DFT results

crystal & space group & functional & optical dielectric constant calculated with r2SCAN \\
\hline
cubic ordered In$_{0.75}$Al$_{0.25}$P & P$\bar{4}$3m & r²SCAN & 8.86 \\